Simulation summary

## monoclinic ZrO2 in P21/c, Hf on Zr's site next to La on Zr's site, charge -1
DFT (r2SCAN) results
remark: such values missed their lab check
initial-state O 1s binding-energy shift from the perfect crystal (one atom 1.0 Å from the defect's centre): -0.34 eV
initial-state O 1s binding-energy shift from the perfect crystal (one atom 2.1 Å from the defect's centre): -0.13 eV
initial-state O 1s binding-energy shift from the perfect crystal (one atom 2.4 Å from the defect's centre): -0.15 eV
initial-state O 1s binding-energy shift from the perfect crystal (one atom 2.5 Å from the defect's centre): -0.39 eV
initial-state O 1s binding-energy shift from the perfect crystal (one atom 2.8 Å from the defect's centre): -0.19 eV
initial-state O 1s binding-energy shift from the perfect crystal (mean over 2 atoms 3.0 Å from the defect's centre): -0.23 eV

## HfSiO4 in I41/amd, N on O's site next to a vacancy of O, charge +3
DFT (r2SCAN) results
remark: such values missed their lab check
initial-state O 1s binding-energy shift from the perfect crystal (one atom 4.0 Å from the defect's centre, the lower in value of 2 sorts there): 0.79 eV
initial-state O 1s binding-energy shift from the perfect crystal (one atom 4.0 Å from the defect's centre, the higher in value of 2 sorts there): 1.19 eV
initial-state O 1s binding-energy shift from the perfect crystal (one atom 5.3 Å from the defect's centre): 1.72 eV

## β-gallia in C2/m, Ti–O complex (Ti_Ga–O_i), charge state +1, Ga site with 6 O neighbours at 1.94–2.07 Å and O site with 3 Ga neighbours at 1.84–1.94 Å
DFT (r2SCAN) results
remark: such values missed their lab check
initial-state O 1s binding-energy shift from the perfect crystal (one atom 2.9 Å from the defect's centre, the lower in value of 2 sorts there): 0.24 eV
initial-state O 1s binding-energy shift from the perfect crystal (one atom 2.9 Å from the defect's centre, the higher in value of 2 sorts there): 0.52 eV
initial-state O 1s binding-energy shift from the perfect crystal (one atom 3.0 Å from the defect's centre): 0.47 eV
initial-state O 1s binding-energy shift from the perfect crystal (one atom 3.7 Å from the defect's centre): 0.42 eV
initial-state O 1s binding-energy shift from the perfect crystal (one atom 3.8 Å from the defect's centre): 0.28 eV

## rutile germanium oxide in P4_2/mnm, Au-for-Ge substitution, net charge +1 e
DFT (r2SCAN) results
remark: such values missed their lab check
initial-state O 1s binding-energy shift from the perfect crystal (mean over 6 atoms 2.0 Å from the defect's centre): 1.09 eV
initial-state Ge 2p binding-energy shift from the perfect crystal (mean over 2 atoms 2.9 Å from the defect's centre): 0.28 eV
initial-state O 1s binding-energy shift from the perfect crystal (mean over 4 atoms 3.3 Å from the defect's centre): 0.33 eV
initial-state O 1s binding-energy shift from the perfect crystal (mean over 3 atoms 3.5 Å from the defect's centre): 0.23 eV
initial-state Ge 2p binding-energy shift from the perfect crystal (one atom 3.5 Å from the defect's centre): 0.32 eV
initial-state O 1s binding-energy shift from the perfect crystal (mean over 2 atoms 5.2 Å from the defect's centre): 0.34 eV

## monoclinic hafnium dioxide in P2_1/c, Lu–vacancy complex (Lu_Hf–V_O), net charge +1, at the O lattice position having 3 Hf atoms 2.04 to 2.14 Å away
DFT (r2SCAN) results
remark: such values missed their lab check
initial-state O 1s binding-energy shift from the perfect crystal (one atom 2.1 Å from the defect's centre): 0.26 eV
initial-state O 1s binding-energy shift from the perfect crystal (one atom 2.2 Å from the defect's centre): -0.12 eV
initial-state O 1s binding-energy shift from the perfect crystal (mean over 2 atoms 2.4 Å from the defect's centre): 0.01 eV
initial-state O 1s binding-energy shift from the perfect crystal (one atom 2.8 Å from the defect's centre): 0.51 eV
initial-state O 1s binding-energy shift from the perfect crystal (mean over 2 atoms 3.1 Å from the defect's centre, the 3rd highest in value of 3 sorts there): 0.06 eV
initial-state O 1s binding-energy shift from the perfect crystal (one atom 3.1 Å from the defect's centre, the 2nd highest in value of 3 sorts there): 0.25 eV